DFT results

formula; system; method; remark; binding energy (positive if bound) relative to a free NH2 radical, charge 0 before and after [eV]; binding energy (positive if bound) relative to a free NH2 radical (Fermi level at the VBM of Si) [eV]; binding energy (positive if bound) relative to a free NH2 radical (Fermi level at mid-gap of Si) [eV]; binding energy (positive if bound) relative to a free NH2 radical (Fermi level at the CBM of Si) [eV]
Si dangling bond (backed by three Si) with added NH2 near the interface of HfO2 on Si(001); distance from interface 1 0.6 Å, within Si, upper (001) face adjoining HfO2; DFT (r2SCAN); "one site in one model; the site was built around H, so may be tight; a lower structure may be missing; the passivant also bonds to other atoms; not checked against measurements"; 3.23; 3.23; 3.23; 3.10